DFT results

| compound | space group | functional | remark | formation energy from the elements [eV per atom] |
|---|---|---|---|---|
| orthorhombic FrCuS | Cmcm | DFT (r2SCAN) | - | -0.88 |
| orthorhombic CuBiTiS4 | Imma | hybrid DFT (HSE06) | - | -0.80 |
| tetragonal BeCu2SiSe4 | I-42m | hybrid DFT (HSE06) | - | -0.53 |
| Mg2MoPt3 | P4/mmm | MACE-MPA-0 (machine-learned potential) | - | -0.65 |
| cubic AuCdCuZn | F-43m | hybrid DFT (HSE06) | doubtful: it includes the strain energy of another functional's geometry | -0.12 |
| NaRhSSe | R3m | DFT-PBEsol | - | -0.74 |
| Pd4Zn2CdSn | P4/mmm | GAM | - | -0.56 |
| InB3As2Sb2 | C2 | AM05 | doubtful: it includes the strain energy of another functional's geometry | 0.33 |